According to r2SCAN on r2SCAN+rVV10 geometries, a C atom (in C2H5; bonded to 3 H and C) of reacted AlEt3 (split into C4H10Al (on Hf and O) and C2H5 (on Hf)) on pristine monoclinic HfO2(001) (0.95 nm⁻² coverage) (remark: the surface is metastable, as it has a lower form; other products may be lower) has a Bader charge of C (ground state) of 0.11 e, a Bader charge of C (with the core hole, counting its charge) of -1.09 e and an adsorbate's gain of Bader electrons with the core hole (which overstates the charge transfer) of 0.18.
At the harmonic transition-state theory on RPBE//rev-vdW-DF2 level, CH3OH* → CH3O* + H* on Mo(321) already carrying 7.2 × 10¹⁴ Cl adatoms/cm² (periodic surface cell of 1.11 square nanometres) (remark: any barrier to entering the layer is left out) shows a log10 of the reaction probability per collision from the gas (300 °C, if the layer doesn't block it) of -5.9.